{"formula": "Li2CoSnS4", "sg": "I-42m", "xc": "PET-OMat-S (machine-learned potential)", "lowest optical phonon at the zone centre (negative if imaginary) [cm⁻¹]": 102.4}